Simulation summary

## P-3m1 Mg(OH)2(0001) on Pm-3m RuAl(110)
r2SCAN+rVV10 results
remark: this method missed its lab check
electronic permittivity of the film along the normal: 2.55

## cubic palladium (110) with a cubic lanthanum zirconate (110) overlayer
r2SCAN+rVV10 results
remark: this method missed its lab check
electronic permittivity of the film along the normal: 4.48

## cubic tantalum nitride (100) with an orthorhombic AlGaN₂ (010) overlayer
r2SCAN+rVV10 results
remark: this method missed its lab check
electronic permittivity of the film along the normal: 4.75

## Pmc21 ScAlN2(010) on P42/mnm MoO2(001)
r2SCAN+rVV10 results
remark: this method missed its lab check
electronic permittivity of the film along the normal: 5.24

## cubic titanium nitride (100) with a cubic hafnium oxide (110) (distorted by relaxation) overlayer
r2SCAN+rVV10 results
remark: this method missed its lab check
electronic permittivity of the film along the normal: 4.95

## cubic rhodium (100) with an orthorhombic lead zirconate (001) (distorted by relaxation) overlayer
r2SCAN+rVV10 results
remark: this method missed its lab check
electronic permittivity of the film along the normal: 5.73

## hexagonal titanium (101̄0) with a tetragonal magnesium fluoride (100) overlayer
r2SCAN+rVV10 results
remark: this method missed its lab check
electronic permittivity of the film along the normal: 1.96

## hexagonal tungsten carbide (112̄0) with a silica (100) (I4̄2d) overlayer
r2SCAN+rVV10 results
remark: this method missed its lab check
electronic permittivity of the film along the normal: 2.20

## P-3m1 La2O3(0001) on Fm-3m TiN(100)
r2SCAN+rVV10 results
remark: this method missed its lab check
electronic permittivity of the film along the normal: 4.42

## hexagonal tungsten mononitride (101̄2) with an orthorhombic strontium hafnate (010) overlayer
r2SCAN+rVV10 results
remark: this method missed its lab check
electronic permittivity of the film along the normal: 4.09

## tetragonal iridium oxide (101) with a trigonal magnesium hydroxide (0001) overlayer
r2SCAN+rVV10 results
remark: this method missed its lab check
electronic permittivity of the film along the normal: 2.56

## hexagonal tungsten carbide (101̄0) with an orthorhombic lead zirconate (001) (distorted by relaxation) overlayer
r2SCAN+rVV10 results
remark: this method missed its lab check
electronic permittivity of the film along the normal: 5.73